Computed values

Calculations on an O atom (in C7H9O2Si; bonded to H and Si; accepting an H bond from O, donating an H bond to O) of the adsorbed product of the step O-SiPh(OMe)2* + H2O → O-SiPh(OH)(OMe)* + MeOH (earlier: SiPh(OMe)3 binds at O-H and loses OMe as MeOH) on α-cristobalite SiO$_2$(101) with 4.9 Q³ silanols/nm² (surface coverage 0.61 nm⁻²) with r2SCAN on r2SCAN+rVV10 geometries (remark: the product may have lower forms) yield a Bader charge of O (ground state) of -1.47 e, a Bader charge of O (with the core hole, counting its charge) of -1.03 e and an adsorbate's gain of Bader electrons with the core hole (which overstates the charge transfer) of 0.13.
With r²SCAN, we obtain for La on Hf's site next to a vacancy of O in monoclinic HfO2 [P21/c] (charge +1, on the O site with 3 Hf at 2.04 to 2.14 Å, atom: O with 2 Hf at 1.99 to 2.09 Å and 1 La at 2.21 Å, 2.2 Å from the defect) a Bader charge of O (ground state) of -1.29 e and a change in the Bader charge of O (from the perfect crystal) of 0.00 e.
With r2SCAN on r2SCAN+rVV10 geometries, we obtain for a surface O atom (bonded to 2 Ga, and to Al of the adsorbate; 0.4 Å below the adsorbate-free surface's top heavy atom) beside intact adsorbed AlMe2Cl on bare a-InGaZnO$_4$ (surface coverage 0.86 nm⁻²) (remark: one small patch, and a learned potential made the glass; at best metastable, as a reacted form is lower) a Bader charge of O (ground state) of -1.39 e and a Bader charge of O (with the core hole, counting its charge) of -0.84 e.
With r2SCAN on r2SCAN+rVV10 geometries, we obtain for a surface O atom (bonded to 5 Al; 2.1 Å below the adsorbate-free surface's top heavy atom) beside reacted SiH2Cl2 (split into SiH2 (on O) and 2 × Cl (on Al)) on Al$_2$O$_3$(0001) (α phase, clean surface) (surface coverage 0.73 nm⁻²) (remark: other products may be lower) a Bader charge of O (ground state) of -1.70 e and a Bader charge of O (with the core hole, counting its charge) of -0.99 e.
With r2SCAN on r2SCAN+rVV10 geometries, we obtain for an O atom (in MoO2; bonded to Mo, and to Zn of the surface; one of 2 alike) of the adsorbed product of the step MoO2Cl* → MoO2* + Cl* (earlier: MoO2Cl2 dissociates at its bond to Cl) on bare w-ZnO(10$\bar{1}$0) (surface coverage 0.75 nm⁻²) (remark: the product may have lower forms) a Bader charge of O (ground state) of -0.99 e, a Bader charge of O (with the core hole, counting its charge) of -0.65 e and an adsorbate's gain of Bader electrons with the core hole (which overstates the charge transfer) of 0.50.